Simulation summary

At the HSE06 on r2SCAN geometries level, a Ga atom (bonded to 4 O; 3.59 Å from the defect) at an O vacancy (charge 0; the missing O was bonded to 2 Ga and 1 Zn; nearest metals Ga at 1.4 Å, Ga at 1.6 Å, Zn at 2.3 Å, Ga at 2.8 Å and Ga at 3.2 Å) in amorphous GaZnO_x (Ga/Zn = 5/1) (remark: such values missed their lab check; a learned potential made the glass) shows a ⁷¹Ga quadrupolar coupling constant C_Q of -8.3 MHz.
According to LAK on r2SCAN geometries, a Ga atom (bonded to 4 O; 3.86 Å from the defect) at an O vacancy with two H 3.4 and 5.8 Å away (charge +2; as one H on metal and a hydroxyl; the missing O was bonded to 2 Ga and 1 Zn; the metals nearest to the vacant site are Ga at 1.7 Å, Ga at 2.0 Å, Zn at 2.2 Å, Ga at 3.3 Å and Zn at 3.4 Å) in amorphous GaZnO_x (Ga/Zn = 2/1) (remark: such values missed their lab check; a learned potential made the glass; includes a lasting rearrangement of the glass) has a ⁷¹Ga quadrupolar coupling constant C_Q of 22.1 MHz.
According to HSE06 on r2SCAN geometries, a Ga atom (bonded to 4 O; 3.22 Å from the defect) at an O vacancy holding one H (charge +1; as H on metal; the missing O was bonded to 1 In and 2 Ga; nearest metals Ga at 1.7 Å, In at 2.0 Å, Ga at 2.6 Å, Ga at 3.3 Å and In at 3.4 Å) in amorphous InGaO_x (In/Ga = 1/2) (remark: such values missed their lab check; a learned potential made the glass) has a ⁷¹Ga quadrupolar coupling constant C_Q of 11.6 MHz.
At the LAK on r2SCAN geometries level, a Ga atom (neighbours O at 1.80, 1.82, 1.82 and 1.88 Å; nearest metal Ga at 2.89 Å; 2.51 Å from the defect) at interstitial H (charge +1; as a hydroxyl; nearest metals Ga at 2.5 Å, Ga at 2.5 Å, Ga at 2.8 Å, Ga at 2.9 Å and Ga at 3.2 Å) in amorphous form of Ga2O3 (remark: such values missed their lab check; a learned potential made the glass; includes a lasting rearrangement of the glass) shows a ⁷¹Ga quadrupolar coupling constant C_Q of 20.7 MHz and a ηQ of 0.56.
At the DFT-r2SCAN level, a Ga atom (bonded to 4 O at 1.81 to 1.87 Å) (the lower in coupling of 2 such) in a-InGaZnO (In:Ga:Zn = 1:4:1) (defect-free, melt-quenched sample 5) (remark: such values missed their lab check; a learned potential made the glass) shows a ⁷¹Ga quadrupolar coupling constant C_Q of -19.8 MHz and a ηQ of 0.17.
At the DFT-r2SCAN level, a Ga atom (neighbours O at 1.82, 1.82 and 1.87 Å; H at 1.66 Å; nearest metal Ga at 3.05 Å; 1.66 Å from the defect) at an O vacancy holding one H (charge +1; as H on metal; the missing O was bonded to 2 Ga and 1 Zn; nearest metals Ga at 1.8 Å, Zn at 2.0 Å, Ga at 2.8 Å, Ga at 3.5 Å and Ga at 3.6 Å) in amorphous GaZnO_x (Ga/Zn = 1/1) (remark: such values missed their lab check; a learned potential made the glass) shows a ⁷¹Ga quadrupolar coupling constant C_Q of -12.1 MHz and a ηQ of 0.43.
According to DFT-r2SCAN, a Ga atom (bonded to 5 O; 3.95 Å from the defect) at an O vacancy (charge 0; the missing O was bonded to 1 In, 1 Ga and 1 Zn; nearest metals In at 1.8 Å, Ga at 2.0 Å, Zn at 2.2 Å, In at 3.3 Å and In at 3.5 Å) in a-InGaZnO (In:Ga:Zn = 2:3:1) (remark: such values missed their lab check; a learned potential made the glass; includes a lasting rearrangement of the glass; the sign means little, as η is near 1) has a ⁷¹Ga quadrupolar coupling constant C_Q of -13.6 MHz and a ηQ of 0.90.
According to LAK on r2SCAN geometries, a Ga atom (bonded to 4 O; 2.61 Å from the defect) at interstitial H (charge +1; as a hydroxyl; nearest metals Ga at 2.5 Å, In at 2.6 Å, Ga at 2.6 Å, Ga at 2.7 Å and In at 2.8 Å) in amorphous In-Ga oxide (In:Ga = 1:1) (remark: such values missed their lab check; a learned potential made the glass; includes a lasting rearrangement of the glass) has a ⁷¹Ga quadrupolar coupling constant C_Q of 7.3 MHz.
According to LAK on r2SCAN geometries, a Ga atom (bonded to 5 O; 2.91 Å from the defect) at an O vacancy holding one H (charge -1; as H on metal; the missing O was bonded to 2 In and 2 Ga; nearest metals In at 1.6 Å, In at 2.0 Å, Ga at 2.2 Å, Ga at 3.0 Å and Ga at 3.3 Å) in amorphous In-Ga oxide (In:Ga = 2:1) (remark: such values missed their lab check; a learned potential made the glass; it may ionize in a larger cell; metals trap two of the electrons, and in HSE06 such forms are almost never as stable as charge +1; includes a lasting rearrangement of the glass) has a ⁷¹Ga quadrupolar coupling constant C_Q of -19.9 MHz.
At the LAK on r2SCAN geometries level, a Ga atom (neighbours O at 1.82, 1.83 and 1.86 Å; H at 1.61 Å; nearest metal Ga at 3.02 Å; 1.61 Å from the defect) at an O vacancy holding one H (charge +1; as H on metal; the missing O was bonded to 1 In and 2 Ga; nearest metals Ga at 1.7 Å, In at 2.1 Å, Ga at 2.3 Å, Ga at 3.2 Å and Ga at 3.4 Å) in amorphous In-Ga oxide (In:Ga = 1:5) (remark: such values missed their lab check; a learned potential made the glass) shows a ⁷¹Ga quadrupolar coupling constant C_Q of -17.1 MHz and a ηQ of 0.76.
At the DFT-r2SCAN level, a Ga atom (bonded to 4 O; 3.54 Å from the defect) at an O vacancy with one H 2.1 Å away (charge -1; as H on metal; the missing O was bonded to 1 Ga and 2 Zn; the metals nearest to the vacant site are Zn at 1.4 Å, Ga at 1.6 Å, Zn at 2.8 Å, Zn at 3.4 Å and Zn at 3.6 Å) in amorphous InGaZnO4 (remark: such values missed their lab check; a learned potential made the glass; metals trap two of the electrons, and in HSE06 such forms are almost never as stable as charge +1) shows a ⁷¹Ga quadrupolar coupling constant C_Q of 20.1 MHz and a ηQ of 0.65.
According to LAK on r2SCAN geometries, a Ga atom (bonded to 4 O; 3.41 Å from the defect) at an O vacancy holding one H (charge +1; as H on metal; the missing O was bonded to 3 In and 1 Ga; nearest metals Ga at 1.8 Å, In at 2.2 Å, In at 2.3 Å, In at 2.8 Å and Ga at 3.4 Å) in amorphous In-Ga oxide (In:Ga = 3:1) (remark: such values missed their lab check; a learned potential made the glass) has a ⁷¹Ga quadrupolar coupling constant C_Q of -12.5 MHz.
At the LAK on r2SCAN geometries level, a Ga atom (neighbours O at 1.87, 1.90, 2.04 and 2.04 Å; H at 1.66 Å; nearest metal Zn at 2.96 Å; 1.66 Å from the defect) at interstitial H (charge -1; as H on metal; nearest metals Ga at 1.7 Å, Zn at 1.7 Å, Ga at 2.6 Å, Zn at 2.9 Å and Zn at 3.3 Å) in amorphous GaZnO_x (Ga/Zn = 1/2) (remark: such values missed their lab check; a learned potential made the glass; usually not the lowest form at this charge) shows a ⁷¹Ga quadrupolar coupling constant C_Q of -7.3 MHz and a ηQ of 0.58.
At the DFT-r2SCAN level, a Ga atom (bonded to 5 O; 2.12 Å from the defect) at an O vacancy (charge 0; the missing O was bonded to 1 Ga and 3 Zn; nearest metals Zn at 1.7 Å, Zn at 1.7 Å, Zn at 1.9 Å, Ga at 2.1 Å and Ga at 3.3 Å) in a-InGaZnO (In:Ga:Zn = 1:3:6) (remark: such values missed their lab check; a learned potential made the glass) shows a ⁷¹Ga quadrupolar coupling constant C_Q of 17.6 MHz and a ηQ of 0.51.
According to HSE06 on r2SCAN geometries, a Ga atom (bonded to 4 O at 1.81 to 1.87 Å) in a-InGaZnO (In:Ga:Zn = 3:1:1) (defect-free, melt-quenched sample 6) (remark: such values missed their lab check; a learned potential made the glass) has a ⁷¹Ga quadrupolar coupling constant C_Q of 13.4 MHz.
At the DFT-r2SCAN level, a Ga atom (bonded to 5 O; 3.50 Å from the defect) at interstitial H (charge -1; as a hydroxyl; nearest metals Zn at 2.3 Å, Zn at 2.4 Å, Zn at 2.6 Å, Ga at 2.8 Å and Ga at 3.5 Å) in amorphous In-Ga-Zn oxide (In:Ga:Zn = 1:2:1) (remark: such values missed their lab check; a learned potential made the glass; metals trap two of the electrons, and in HSE06 such forms are almost never as stable as charge +1; includes a lasting rearrangement of the glass) shows a ⁷¹Ga quadrupolar coupling constant C_Q of -18.4 MHz and a ηQ of 0.62.